First-principles data

* freestanding HfO2 membrane with (111) faces and 6 cation layers, derived from the polar oIII polymorph (Pca2_1), polarization along c, 1 OH⁻ added on the face P points toward and 1 H⁺ on the face it points away from, 2 Al replacing Hf with 1 O vacancy per 45 Å² cell, dopants in the first cation layer of the face P points away from: one-shot HSE06 on r2SCAN+rVV10 orbitals and geometries (remark: not checked against measurements; includes a lasting rearrangement of the host; sensitive to the arrangement of H; the k-mesh can miss a band edge) ionisation energy of the positively polarised face 7.29 eV, ionization energy of the negative polar surface 7.68 eV, EA (positive polar face) 1.91 eV, P− surface electron affinity 2.30 eV, calculated Eg (counting any surface states) 5.38 eV
* free-standing (001) slab of monoclinic (P21/c) Hf0.5Zr0.5O2 with 6 cation layers, Hf and Zr in alternate planes, 2×1 cell, bare, doped with 1 Ge for Hf per 53 Å² cell, dopants in the outermost cation layer at the face with the lower vacuum level before doping: r2SCAN+rVV10 (remark: not checked against measurements; includes a lasting rearrangement of the host; the k-mesh can miss a band edge) ionisation energy at the face with the higher vacuum level before doping 7.53 eV, ionization energy of the face with the lower pre-doping vacuum level 7.73 eV, electron affinity at the face with the higher vacuum level before doping 3.72 eV, electron affinity on the side that had the lower vacuum level in the undoped film 3.93 eV, calculated Eg (counting any surface states) 3.81 eV
* (100)-cut slab of B1-AlN (Fm-3m) with 8 cationic layers and vacuum on both sides, cell: 2×2, cell area: 32 Å², HF uptake: 2 per face per cell: r2SCAN+rVV10 (remark: the same calculation in HSE06 missed its lab check; it may have no barrier to the lower form; sensitive to the arrangement of H; only metastable; the k-mesh can miss a band edge) ionization energy from the bulk VBM averaged over both surfaces 7.85 eV
* freestanding (001)-oriented tetragonal HfO2 (P42/nmc) thin film with a thickness of 6 cation layers, indexed in a 3.6 × 3.6 × 5.2 Å basis, double-sided NH3 adsorption, 1 per side per 25 Å² cell: HSE06 on r2SCAN+rVV10 geometries (remark: not checked against measurements; the film left that phase as it relaxed, and what it became depends on the search; sensitive to the arrangement of H; the k-mesh can miss a band edge) ionisation energy (mean of both faces) 5.98 eV
* freestanding (100)-oriented tetragonal Hf0.5Zr0.5O2 (P42/nmc) thin film with a thickness of 8 cation layers, indexed using lattice parameters 3.6, 3.6 and 5.2 Å, alternating planes of hafnium and zirconium, uptake of 1 H2O per 37 Å² cell on each face: r2SCAN+rVV10 (remark: the same calculation in HSE06 missed its lab check; it may have no barrier to the lower form; sensitive to the arrangement of H; only metastable; the k-mesh can miss a band edge) ionization energy from the bulk VBM averaged over both surfaces 6.79 eV
* freestanding Hf0.5Zr0.5O2 membrane with (001) faces and 6 cation layers, derived from the polar oIII polymorph (Pca2_1), polar axis ∥ c, Hf–Zr alternating planes, 1×2 cell, 2(OH⁻ on +P face + H⁺ on −P face), 1 Zn on Hf and 1 V_O per 53 Å² cell, dopants at the +P surface, in its outermost cation layer: one-shot HSE06 on r2SCAN+rVV10 orbitals and geometries (remark: not checked against measurements; the doped film is only metastable; sensitive to the arrangement of H; the k-mesh can miss a band edge) ionisation energy of the positively polarised face 7.58 eV, ionization energy of the negative polar surface 6.57 eV, EA (positive polar face) 2.45 eV, P− surface electron affinity 1.44 eV, calculated Eg (counting any surface states) 5.13 eV
* free-standing (001) slab of monoclinic (P21/c) Hf0.5Zr0.5O2 with 6 cation layers, Hf and Zr planes in alternation, 2×1 cell, bare slab, 1 Ba substituted for Hf and 1 O vacancy per 53 Å² cell, dopants at mid-thickness: r2SCAN+rVV10 (remark: not checked against measurements; the k-mesh can miss a band edge) ionisation energy at the face with the higher vacuum level before doping 7.23 eV, ionization energy of the face with the lower pre-doping vacuum level 7.35 eV, electron affinity at the face with the higher vacuum level before doping 3.70 eV, electron affinity on the side that had the lower vacuum level in the undoped film 3.83 eV, calculated Eg (counting any surface states) 3.53 eV
* a free-standing (001) film of 6 cation layers cut from monoclinic (P21/c) HfO2, 2×1 cell, bare, doped with 2 Sc for Hf and 1 O vacancy per 53 Å² cell, dopants in the outermost cation layer: r2SCAN+rVV10 (remark: not checked against measurements; the k-mesh can miss a band edge) ionization potential (IP) at the face nearest the dopants 7.15 eV, energy from the valence band maximum to the vacuum level at the far face 7.40 eV, dopant-side electron affinity 2.97 eV, depth of the conduction band minimum below the vacuum level of the far face 3.22 eV, calculated Eg (counting any surface states) 4.18 eV
* freestanding (101)-oriented tetragonal ZrO2 (P42/nmc) thin film with a thickness of 6 cation layers, hkl for a 3.6 × 3.6 × 5.2 Å cell, bare, 2 × (Zr → Lu) and 1 V_O per 45 Å² cell, dopants mid-slab: one-shot HSE06 on r2SCAN+rVV10 orbitals and geometries (remark: not checked against measurements; the doped film is only metastable; the k-mesh can miss a band edge; 4f levels left out) ionisation energy (mean of both faces) 7.88 eV, electron affinity averaged over both surfaces 2.33 eV, calculated Eg (counting any surface states) 5.55 eV
* unsupported (10-10) nanosheet of 6 cation layers taken from the wurtzite polymorph of GaN (P6_3mc), 2×1 cell, bare, 1 Sc_Ga per 33 Å² cell, dopants in the outermost cation layer: one-shot HSE06 on r2SCAN+rVV10 orbitals and geometries (remark: not checked against measurements; the k-mesh can miss a band edge) ionization potential (IP) at the face nearest the dopants 4.79 eV, energy from the valence band maximum to the vacuum level at the far face 6.51 eV, dopant-side electron affinity 2.02 eV, depth of the conduction band minimum below the vacuum level of the far face 3.74 eV, calculated Eg (counting any surface states) 2.77 eV
* free-standing rutile (P42/mnm) TiO2(110) slab with 4 cation layers, 1 × (one O → 2 Cl) per face, 2×1 cell, 38 Å²: HSE06 on r2SCAN+rVV10 geometries (remark: not checked against measurements; the k-mesh can miss a band edge) ionisation energy (mean of both faces) 9.04 eV, electron affinity averaged over both surfaces 5.45 eV, calculated Eg (counting any surface states) 3.59 eV
* unsupported (11-20)-oriented slab of 9 cation layers from the P-3m1 hexagonal polymorph of La2O3, hkl relative to a 3.9 Å × 3.9 Å × 6.1 Å cell, unpassivated: r2SCAN+rVV10 (remark: the same calculation in HSE06 missed its lab check; the k-mesh can miss a band edge) ionization energy from the bulk VBM averaged over both surfaces 4.37 eV
* freestanding Hf0.5Zr0.5O2 membrane with (001) faces and 6 cation layers, derived from the polar oIII polymorph (Pca2_1), c polar axis, Hf and Zr ordered in alternate planes, 1×2 lateral cell, 2 pairs of OH⁻ (positive face) and H⁺ (negative face), 2 Sm at Hf sites plus 1 O vacancy per 53 Å² cell, dopants in the surface cation layer of the negative face: one-shot HSE06 on r2SCAN+rVV10 orbitals and geometries (remark: not checked against measurements; includes a lasting rearrangement of the host; sensitive to the arrangement of H; the k-mesh can miss a band edge; 4f levels left out) ionisation energy of the positively polarised face 7.54 eV, ionization energy of the negative polar surface 7.31 eV, EA (positive polar face) 2.19 eV, P− surface electron affinity 1.95 eV, calculated Eg (counting any surface states) 5.35 eV
* freestanding (101)-oriented tetragonal Hf0.5Zr0.5O2 (P42/nmc) thin film with a thickness of 6 cation layers, indexed on a 3.6 × 3.6 × 5.2 Å cell, Hf and Zr in alternate planes, with 2 H2O taken up on each face, doped with 1 Sr for Hf and 1 O vacancy per 45 Å² cell, dopants in the outermost cation layer at the face with the higher vacuum level before doping: one-shot HSE06 on r2SCAN+rVV10 orbitals and geometries (remark: not checked against measurements; sensitive to the arrangement of H; the k-mesh can miss a band edge) ionisation energy at the face with the higher vacuum level before doping 6.32 eV, ionization energy of the face with the lower pre-doping vacuum level 7.70 eV, electron affinity at the face with the higher vacuum level before doping 0.85 eV, electron affinity on the side that had the lower vacuum level in the undoped film 2.23 eV, calculated Eg (counting any surface states) 5.47 eV
* freestanding (101)-oriented tetragonal ZrO2 (P42/nmc) thin film with a thickness of 6 cation layers, indexed on a 3.6 × 3.6 × 5.2 Å cell, bare, doped with 1 Y for Zr and 1 interstitial H per 45 Å² cell, dopants in the middle layers: r2SCAN+rVV10 (remark: not checked against measurements; the doped film is only metastable; the k-mesh can miss a band edge) higher of the two faces' vacuum levels minus the valence band edge energy 7.17 eV, IE (lower-E_vac face) 6.85 eV, electron affinity Eea of the termination with the higher vacuum energy 3.09 eV, electron affinity χ at the face with the lower vacuum level 2.76 eV, calculated Eg (counting any surface states) 4.09 eV
* free-standing (-111) slab of monoclinic (P21/c) ZrO2 with 6 cation layers, bare, doped with 1 La for Zr and 1 F for O per 44 Å² cell, dopants in the middle layers: r2SCAN+rVV10 (remark: not checked against measurements; the k-mesh can miss a band edge) higher of the two faces' vacuum levels minus the valence band edge energy 6.83 eV, IE (lower-E_vac face) 6.45 eV, electron affinity Eea of the termination with the higher vacuum energy 3.28 eV, electron affinity χ at the face with the lower vacuum level 2.91 eV, calculated Eg (counting any surface states) 3.55 eV
* a free-standing (001) film of 6 cation layers cut from antipolar orthorhombic (Pbca) ZrO2, indexed on a 10.1 × 5.3 × 5.1 Å cell, bare, doped with 1 Ge for Zr per 53 Å² cell, dopants in the outermost cation layer: one-shot HSE06 on r2SCAN+rVV10 orbitals and geometries (remark: not checked against measurements; the k-mesh can miss a band edge) ionization potential (IP) at the face nearest the dopants 8.04 eV, energy from the valence band maximum to the vacuum level at the far face 7.74 eV, dopant-side electron affinity 2.95 eV, depth of the conduction band minimum below the vacuum level of the far face 2.66 eV, calculated Eg (counting any surface states) 5.08 eV
* antipolar Pbca ZrO2 (211) slab in vacuum (5 cation layers), 4 O replaced with 4 NH per face per 91 Å² surface unit cell, indices based on a 10.1 × 5.3 × 5.1 Å unit cell: one-shot HSE06 on r2SCAN+rVV10 orbitals and geometries (remark: not checked against measurements; sensitive to the arrangement of H; the k-mesh can miss a band edge) ionisation energy (mean of both faces) 6.36 eV, electron affinity averaged over both surfaces 1.75 eV, calculated Eg (counting any surface states) 4.61 eV
* freestanding Hf0.5Zr0.5O2 membrane with (100) faces and 6 cation layers, derived from the polar oIII polymorph (Pca2_1), c-axis polar, Hf and Zr planes alternating, (1×2) cell, no adsorbates, 2 Sc substituted for Hf and 1 O vacancy in each 51 Å² cell, dopants in the first cation layer at the face of lower vacuum level before doping: one-shot HSE06 on r2SCAN+rVV10 orbitals and geometries (remark: not checked against measurements; the k-mesh can miss a band edge) ionisation energy at the face with the higher vacuum level before doping 8.36 eV, ionization energy of the face with the lower pre-doping vacuum level 7.74 eV, electron affinity at the face with the higher vacuum level before doping 3.17 eV, electron affinity on the side that had the lower vacuum level in the undoped film 2.55 eV, calculated Eg (counting any surface states) 5.19 eV
* free-standing (001) slab of monoclinic (P21/c) Hf0.5Zr0.5O2 with 6 cation layers, Hf and Zr in alternate planes, 2×1 cell, bare, doped with 1 Ti for Hf per 53 Å² cell, dopants in the second cation layer at the face with the lower vacuum level before doping: one-shot HSE06 on r2SCAN+rVV10 orbitals and geometries (remark: not checked against measurements; the k-mesh can miss a band edge) ionisation energy at the face with the higher vacuum level before doping 8.60 eV, ionization energy of the face with the lower pre-doping vacuum level 8.12 eV, electron affinity at the face with the higher vacuum level before doping 3.63 eV, electron affinity on the side that had the lower vacuum level in the undoped film 3.15 eV, calculated Eg (counting any surface states) 4.97 eV
* a free-standing (110) film of 4 cation layers cut from rutile (P42/mnm) GeO2, 2×1 cell, with 1 × (O replaced by 2 F) on each face per 36 Å² cell: one-shot HSE06 on r2SCAN+rVV10 orbitals and geometries (remark: this method missed its lab check; the k-mesh can miss a band edge) ionization energy from the bulk VBM averaged over both surfaces 10.02 eV
* antipolar Pbca HfO2 (001) slab in vacuum (6 cation layers), indexed to 10.0 Å × 5.2 Å × 5.0 Å, uncovered surfaces, 1 Ti for Hf per 52 Å² of cell area, dopants in the outermost cation layer: one-shot HSE06 on r2SCAN+rVV10 orbitals and geometries (remark: not checked against measurements; the k-mesh can miss a band edge) ionization potential (IP) at the face nearest the dopants 7.29 eV, energy from the valence band maximum to the vacuum level at the far face 7.84 eV, dopant-side electron affinity 2.38 eV, depth of the conduction band minimum below the vacuum level of the far face 2.93 eV, calculated Eg (counting any surface states) 4.91 eV
* free-standing (001) slab of monoclinic (P21/c) Hf0.5Zr0.5O2 with 6 cation layers, Hf and Zr in alternate planes, 2×1 cell, bare, doped with 1 Ce for Hf per 53 Å² cell, dopants in the second cation layer at the face with the lower vacuum level before doping: r2SCAN+rVV10 (remark: not checked against measurements; the k-mesh can miss a band edge) ionisation energy at the face with the higher vacuum level before doping 7.83 eV, ionization energy of the face with the lower pre-doping vacuum level 7.34 eV, electron affinity at the face with the higher vacuum level before doping 5.90 eV, electron affinity on the side that had the lower vacuum level in the undoped film 5.41 eV, calculated Eg (counting any surface states) 1.93 eV
* freestanding (101)-oriented tetragonal ZrO2 (P42/nmc) thin film with a thickness of 6 cation layers, Ta/N codoped, 1 Ta for Zr and 1 N for O per 45 Å² cell, cation layer 2, clean, hkl relative to a 3.6 Å × 3.6 Å × 5.2 Å cell: one-shot HSE06 on r2SCAN+rVV10 orbitals and geometries (remark: not checked against measurements; the k-mesh can miss a band edge) ionization potential (IP) at the face nearest the dopants 7.08 eV, energy from the valence band maximum to the vacuum level at the far face 7.89 eV, dopant-side electron affinity 2.12 eV, depth of the conduction band minimum below the vacuum level of the far face 2.93 eV, calculated Eg (counting any surface states) 4.96 eV